{"formula": "orthorhombic PdSn", "case": "(0 1 0) surface plane, 7.9 Å film", "xc": "rev-vdW-DF2", "work function [eV]": 4.46}
{"formula": "lithium iron arsenide", "sg": "P4/nmm", "case": "(1 0 0) surface plane, 5.7 Å film", "xc": "PBEsol", "work function [eV]": 4.06}
{"formula": "CHf2N2Ti", "sg": "I4/mmm", "case": "(0 0 1) surface plane, 6.9 Å film", "xc": "LDA", "work function [eV]": 2.77}
{"formula": "trigonal tellurium", "case": "(10-11) surface plane, 12.6 Å film", "lab value": "Te (P3121): work function 4.73 eV (thermal work function)", "xc": "rSCAN", "remark": "doubtful: the cells may differ in a second way, such as a distortion that only some of them made, so their differences needn't come from the stated change", "work function [eV]": 4.82}